Simulation summary

[RPBE] K2CoSe2 (Ibam), spins alternating (001) planes: maximum site-projected spin moment = 1.939 μB
[GGA-PBEsol] Cu2TlSe2 (I4/mmm, tetragonal): DOS within ~0.2 eV of EF = 0.458 states/eV per atom